Compound, Symmetry, System, Functional, Remark, Result
"2×1-reconstructed Ge(001), otherwise H-terminated", -, "reaction AsH2C(CH3)3(g) → AsHC(CH3)3* + H* (dissociative adsorption; AsHC(CH3)3 goes to the Ge atom and H to the Sn atom) at the two atoms of one dimer (bare Ge and bare Sn), 2.56 nm² surface cell", transition-state theory on HSE06-D3(BJ)//r2SCAN+rVV10 with a ωB97M-V cluster correction, r2SCAN+rVV10 missed its lab check on barriers, log10 of the rate coefficient in s⁻¹ for crossing the barrier out of the adsorbed state at 300 °C 2.5; log10 of the rate coefficient in s⁻¹ for crossing the barrier out of the adsorbed state at 400 °C 4.0; log10 of the rate coefficient in s⁻¹ for crossing the barrier out of the adsorbed state at 500 °C 5.1
CH2CH2OH on Ru(0001) with 0.6 p-cymene nm⁻² preadsorbed, -, "1.59 nm² cell, cymene: p-cymene", r2SCAN+rVV10//rev-vdW-DF2, the same calculation in rev-vdW-DF2 missed its lab check on clean surfaces; the clean surface's cell may differ in width, adsorption energy relative to that on the clean surface (positive = destabilized) 0.23 eV
monoclinic HfO2, P2_1/c, "Ca-on-Hf substitution complexed with a N-on-O substitution, charge -2, spin 1/2, on the O site with 4 Hf at a mean 2.20 Å, about C1 symmetry, nucleus: O with 4 Hf at 2.11 to 2.30 Å, 2.6 Å from the atom with the most spin", HSE06, -, principal component of A(¹⁷O) with the smallest absolute value -7.62 MHz; ¹⁷O HFC principal value A_ii (second largest in magnitude) -7.73 MHz; ¹⁷O principal hyperfine coupling constant (largest in magnitude) -21.3 MHz; core-polarization contribution to the ¹⁷O isotropic hyperfine coupling constant 3.39 MHz
"Ni(CH2CHCH)/NiSi(010) (Ni/Si-terminated, axis convention b < a < c)", -, -, optB88-vdW//rev-vdW-DF2, the same calculation in rev-vdW-DF2 missed its lab check, "formation energy with Ni(s), CH4(g) and H2(g) as reference states 1.89 eV"
aqueous cleavage of the Si-O bond of Si(CH3)(OCH3)(CH2OC(O)(C(CH3)(=CH2)))-OCH3 by acid hydrolysis with H3O⁺, -, "3 extra explicit H2O, [etchant] = 1 M, associative pathway", LC-ωPBE-D3(BJ)/SMD//B3LYP-D4, this method missed its lab check, "product-complex free energy at 25 °C, referenced to the free reactants 22.6 kJ/mol"
amorphous oxide with a metal composition of In:Ga:Zn = 2:1:1, -, "O atom (bonded to 3 In and 1 Zn; 3.47 Å from the defect) at an O vacancy (charge +2; the missing O was bonded to 3 In and 1 Zn; nearest metals In at 2.2 Å, In at 2.4 Å, In at 2.4 Å, Zn at 2.9 Å and Ga at 3.5 Å)", LAK on r2SCAN geometries, "such values missed their lab check; a learned potential made the glass; includes a lasting rearrangement of the glass; the sign means little, as η is near 1", electric quadrupole coupling constant C_Q of the O-17 nucleus -2.21 MHz
"β-Si3N4(0001) (6.0 NH2/nm², 6.0 NH/nm²)", -, "N atom (in Cl3H3N2W; bonded to H, N and W) of the adsorbed product of the step N-WCl4* + N2H4 → N-WCl3(NHNH2)* + HCl (earlier: WCl5 binds at N-H and loses Cl as HCl), 0.67 nm⁻² coverage", PBEsol ΔSCF on r2SCAN+rVV10 geometries, "its lab check passed, but had no case like this; the product may have lower forms", binding energy E_b of the nitrogen 1s level with respect to the vacuum level of the surface without adsorbates (calibrated to one measured line) 402.44 eV; binding energy offset of the nitrogen 1s photoemission peak from the substrate's own peak 1.89 eV
"O vacancy with one H inside, in amorphous InHfO (cation ratio In:Hf = 5:1)", -, "q = -1, H–In = 1.82 and 2.20 Å, nearest O at 2.75 Å from H", r2SCAN, a learned potential made the glass; this method's wavenumbers just missed their lab check, highest H vibrational frequency in the harmonic approximation 1397 1/cm; Bader charge of H -0.46 e
"adsorbed AlH(CH3)I splitting into adsorbed AlHI and CH3 on the η2-CuAl(001) slab (Al/Cu-terminated, axes b < c < a)", -, -, RPBE//rev-vdW-DF2, -, transition-state energy relative to the adsorbed reactant 0.75 eV; E_TS relative to the gas-phase reactant -0.69 eV
non-crystalline SiO2 bearing 4.1 surface OH groups per nm², -, "reaction O-H* + O-BH2* → (O)2BH* + H2 (later ligand exchange; following O-H* + BH3 → O-BH2* + H2; the grafted B is bonded to one O and one OH of the surface), 1.45 nm² supercell", r2SCAN+rVV10, one patch of a glass that a learned potential made; charges from the smooth valence density, effective Bader charge at the TS geometry of the O atom taking part in the reaction -1.51 e; effective Bader charge at the TS geometry of the B atom taking part in the reaction 2.14 e
α-AlF3(01-12) at its sixfold site, -, "reaction Al* + 3 F* + SiBr4(g) → Al vacancy + AlF2Br(g) + SiFBr3(g) at a top Al atom (originally bonded to 6 F), 1.92 nm² cell", r2SCAN+rVV10, this method missed its lab check on which materials etch, overall reaction energy per removed atom 5.43 eV
gaseous PMe2(NHtBu), -, name: (tert-butylamino)dimethylphosphine, G0W0@ωB97X-D3(BJ)//ωB97X-D3(BJ), -, "binding energy of occupied level 13 counted down from the HOMO, degenerate levels counted once 18.7 eV"
amorphous In-Zn oxide (In:Zn = 2:1), -, "O atom (bonded to 3 In and 1 Zn; to 4 In without the defect; 2.92 Å from the defect) at an O vacancy holding two H (charge 0; as two H on metals; the missing O was bonded to 4 In; nearest metals In at 1.9 Å, In at 2.1 Å, In at 2.4 Å, In at 2.6 Å and In at 3.4 Å)", r2SCAN, such values missed their lab check; a learned potential made the glass, electric quadrupole coupling constant C_Q of the O-17 nucleus -2.46 MHz; quadrupolar asymmetry parameter η_Q 0.25
gaseous SeMe(NEt2), -, name: (diethylamido)(methyl)selenium, r2SCAN-D4//ωB97X-D3(BJ), not checked against measurements; the ion is at best metastable, IP_ad 6.91 eV
reaction Rh(cyclo[CCH2CH2CHCHCH2CH2CH])(EtCp)* → Rh(EtCp)* + cyclo[CCH2CH2CHCHCH2CH2CH]* on Rh(100), -, -, r2SCAN+rVV10//rev-vdW-DF2, "this method puts whole depositions too far uphill; an adsorbate's ring lies on the surface, and has nearly left its metal", reaction energy for separately adsorbed reactants and products -0.14 eV
a shorted capacitor of polar (Pca21) HfO2 (001) between Ti-ended TiN(111) electrodes, -, "8 cation planes thick, rock-salt TiN strained to fit the film, abrupt single-domain model, polarization counted from cubic fluorite, polarized from bottom to top, with one O moved from the film's outermost layer into the electrode at the top interface, one per 79 Å², neutral cell", PBEsol on r2SCAN+rVV10 geometries, the same calculation in r2SCAN+rVV10 missed its lab check; an electrode reconstructed; the defect may be spread over several sites, energy change on moving that oxygen atom into the electrode -0.03 eV
ZrO2 in space group Pca2₁ (No. 29), -, "epitaxially strained to the (011) plane of the polar phase at -2% biaxial strain, in its own lowest-energy orientation", PBEsol, not checked against measurements, ΔE relative to the polar Pca2_1 film 0.0 meV per formula unit
gas-phase dissociation Sc(OH)(OiPr)2⁺ → Sc(OiPr)2 + OH⁺, -, -, ωB97M-V//ωB97X-D3(BJ), not checked against measurements, reaction energy for dissociation at 0 K 9.65 eV
3C-SiC, F-43m, "Mn-on-Si substitution, 3C polytype, charge 0, spin 3/2, about Cs symmetry, nucleus: Si with 4 C at 1.88 to 1.89 Å, 3.09 Å from the atom with the most spin, mean of 2 alike, the higher in isotropic coupling's size of 2 such", HSE06, -, net spin within the atom's Voronoi cell 0.009 electrons; spin-up minus spin-down s occupation in the atom's PAW sphere 0.004 electrons; PAW-sphere p spin population of the atom 0.007 electrons; d contribution to the site's PAW-sphere spin magnetisation -0.003 electrons
gaseous ZrO(OH)2, -, name: dihydroxooxozirconium, binary-encounter-Bethe (BEB) theory on G0W0 levels//ωB97X-D3(BJ), not checked against measurements, total electron impact ionisation cross-section at 100 eV 10.6 Å²; total electron impact ionisation cross-section at 200 eV 8.95 Å²; total electron impact ionisation cross-section at 500 eV 5.51 Å²; total electron impact ionisation cross-section at 1000 eV 3.41 Å²
Au at the Σ3 (110) twist grain boundary in bcc Mo, -, one solute atom per 0.84 nm², r2SCAN, this method missed its lab check, "minimum segregation energy over all sites, relative to a substitutional site in bulk Mo (negative if bound) -0.46 eV"
reaction (Cp)* → cyclo[CCHCHCHCH]* + H* on Mo/Si-terminated tetragonal MoSi2(110), -, -, r2SCAN+rVV10//rev-vdW-DF2, not checked against measurements, reaction energy for separately adsorbed reactants and products -0.01 eV
gaseous SiCl2(NHtBu), -, name: (tert-butylamido)dichlorosilicon, binary-encounter-Bethe (BEB) theory on Hartree-Fock orbitals with an ωB97M-V threshold, this method missed its lab check, maximum total EI cross section 21.1 Å²
pristine Co(0001), -, "Cl atom (bonded to Mo) of intact adsorbed MoOCl4, 1.19 nm⁻² coverage", r2SCAN on r2SCAN+rVV10 geometries, "at best metastable, as a reacted form is lower", ground-state q_Bader(Cl) -0.51 e
gaseous Co(CO)2(NO)(NMe3), -, name: dicarbonyl(nitrosyl)(trimethylamine)cobalt, PBE0-D3(BJ)//ωB97X-D3(BJ), not checked against measurements, IP_vert 7.22 eV; IP_ad 6.74 eV; AEA (anion consists of loosely bound fragments) 0.71 eV; vertical detachment energy of the anion (weakly bound fragments) 1.68 eV
PtAl2, Fm-3m, "Hf-on-Al substitution, element-rich limits at μ_i = μ_i(pure element) or where a vacancy formation energy reaches zero, other compounds neglected", RPBE on r2SCAN geometries, not checked against measurements, heat of solution of bulk hafnium at the Pt-rich limit -0.93 eV; heat of solution of bulk hafnium at the Al-rich limit 0.39 eV
monoclinic (P21/c) Hf0.75Zr0.25O2 with Ti on 3.12% of the cation sites, -, "stress-free, one quasi-random Hf23Zr8TiO64 cell", r2SCAN+rVV10, not checked against measurements, bulk modulus K (VRH) 185 GPa; Hill-averaged shear modulus 100 GPa
Ni2Si, Pnma, "Pt-on-Ni substitution, energetically preferred site among the inequivalent ones", r2SCAN, -, Bader charge on Pt -1.14 e; μ(Pt) 0 μB; Ω_rel 6.4 Å³; shortest platinum-silicon distance 2.41 angstrom; shortest platinum-nickel distance 2.60 angstrom
ordered Mg0.75Cd0.25Te, P-43m, "Ge-on-Mg substitution, ordered alloy", DD-RSH-CAM, a further charge may be stable, highest stable charge state 2 e; lowest thermodynamically stable charge state -1 e
wurtzite AlN, P63mc, "Si on Al's site next to Ti on Al's site, charge +1, C1 symmetry", RPBE at r2SCAN's lattice, -, mean Si–N distance (defect Si to 4 N neighbours) 1.773 angstrom
Ge(110) with a monolayer of H (one on each outermost Ge atom), -, "etch step (*Ge)(*GeH)2GeF + HF(g) + NH3(g) → (*GeH)2GeF2 + *GeH + NH3(g) (HF breaking the Ge-Ge back bond, with NH3 as the proton's relay), 1.36 nm² surface cell", r2SCAN+rVV10, "its k-points omit Γ, so the gap may be too wide", "highest occupied level of the slab relative to the vacuum level before reaction -5.18 eV; lowest unoccupied level of the slab relative to the vacuum level before reaction -3.05 eV; highest occupied eigenvalue of the reacted slab, referenced to the vacuum level, with no gas-phase products present -5.57 eV; lowest unoccupied orbital energy ε_LUMO of the slab relative to E_vac (post-step, any volatile product removed) -3.42 eV"
amorphous Ga-Zn oxide (Ga:Zn = 5:1), -, "Zn atom (bonded to 4 O; 3.81 Å from the defect) at an O vacancy with one H 2.2 Å away (charge -1; as H on metal; the missing O was bonded to 2 Ga and 1 Zn; the metals nearest to the vacant site are Ga at 1.6 Å, Ga at 1.7 Å, Zn at 2.4 Å, Ga at 3.0 Å and Ga at 3.1 Å)", r2SCAN, such values missed their lab check; a learned potential made the glass; metals trap two of the electrons, QCC C_Q for Zn-67 32.8 MHz; quadrupolar asymmetry parameter η_Q 0.69